single-layer InSe/Cr(110) interface by r2SCAN+rVV10 (remark: the sheet didn't stay whole) -> work of adhesion W_adh for rigid separation 3.919 J m-2, interlayer distance 1.941 Å, WF of the contact 5.041 eV, E_vac(with sheet) − E_vac(without sheet) 0.068 eV
single-layer PtS2/Cu(111) interface by r2SCAN+rVV10 -> work of adhesion W_adh for rigid separation 1.305 J m-2, interlayer distance 2.133 Å, WF of the contact 4.801 eV, E_vac(with sheet) − E_vac(without sheet) 0.346 eV
monolayer PtSe2 on ZrSiS by r2SCAN+rVV10 -> work of adhesion W_adh for rigid separation 0.311 J m-2, interlayer distance 3.138 Å, WF of the contact 4.877 eV, E_vac(with sheet) − E_vac(without sheet) 0.097 eV
single-layer HfS2/Ti(10-10) interface by r2SCAN+rVV10 (remark: the sheet didn't stay whole) -> work of adhesion W_adh for rigid separation 3.116 J m-2, interlayer distance 1.428 Å, WF of the contact 3.844 eV, E_vac(with sheet) − E_vac(without sheet) 1.300 eV